First-principles data

Formula	System	Method	Remark	LDOS at E_F (cation plane 1) [per eV per cation]	LDOS at E_F (cation plane 2) [per eV per cation]	LDOS at E_F (cation plane 3) [per eV per cation]	LDOS at E_F (cation plane 4) [per eV per cation]	LDOS at E_F (cation plane 5) [per eV per cation]	LDOS at E_F (cation plane 6) [per eV per cation]
W/o-Hf0.5Zr0.5O2/W stack in short circuit ((001)-oriented Pca2_1 film, (110)-oriented metal)	8 cation planes thick, ordered alloy, bcc W strained to fit the film, abrupt single-domain model, polarization counted from cubic fluorite, polarized from bottom to top, with one added O atom between cation planes 1 and 2 from the bottom, one per 79 Å², neutral cell, planes counted from the interface that the polarization points away from	r²SCAN+rVV10	not checked against measurements	0.080	0.0037	0.00017	1.6e-05	5.4e-05	0.00064
Pd(111)/w-Ga0.67Sc0.33N(0001)/Pd(111) capacitor in short circuit	8 cation planes thick, ordered alloy with zigzag chains of the rarer cation, fcc Pd strained to fit the film, abrupt single-domain model, planes counted from the interface that the polarization points away from	r²SCAN+rVV10	not checked against measurements	0.036	0.0052	0.00075	0.00015	0.00030	0.0014
a shorted capacitor of polar (Pca21) Hf0.5Zr0.5O2 (111) between Pt(111) electrodes	6 cation planes thick, ordered alloy, fcc Pt strained to fit the film, abrupt single-domain model, polarization counted from cubic fluorite, with La in place of all the outermost cations and 1/2 O removed for each outermost cation at its top interface, polarized toward the top interface, planes counted from the interface that the polarization points away from	r²SCAN+rVV10	not checked against measurements; an electrode reconstructed	0.030	0.0020	0.00011	9.3e-05	0.0010	0.043
shorted thin-film capacitor of wurtzite-structured Al0.67Sc0.33N(0001) with Ti-terminated TiN(111) as top and bottom electrodes	8 cation planes thick, ordered alloy with zigzag chains of the rarer cation, rock-salt TiN strained to fit the film, abrupt single-domain model, polarized from bottom to top, with one added H atom in the bottom electrode, one per 55 Å², neutral cell, planes counted from the interface that the polarization points away from	r²SCAN+rVV10	not checked against measurements; the electrode is strained by up to 5.6%	0.053	0.0053	0.00059	9.5e-05	0.00020	0.00093
shorted metal-ferroelectric-metal structure of Pca2_1 Hf0.5Zr0.5O2(001) with Ti-terminated TiN(111) as top and bottom electrodes	8 cation planes thick, ordered alloy, rock-salt TiN strained to fit the film, abrupt single-domain model, polarization counted from cubic fluorite, polarized from bottom to top, with one added O atom between cation planes 2 and 3 from the bottom, one per 79 Å², neutral cell, planes counted from the interface that the polarization points away from	r²SCAN+rVV10	not checked against measurements; the film became distorted at an interface	0.16	0.0071	0.00071	8.4e-05	0.00034	0.0063
shorted capacitor of wurtzite Al0.67Sc0.33N (0001) on Ti-ended TiN(111) and under W(110)	8 cation planes thick, ordered alloy with zigzag chains of the rarer cation, rock-salt TiN and bcc W strained to fit the film, abrupt single-domain model, polarized away from the top interface, planes counted from the interface that the polarization points away from	r²SCAN+rVV10	not checked against measurements; the bottom electrode is strained by up to 5.6%	0.051	0.0046	0.00061	0.00010	0.00024	0.0010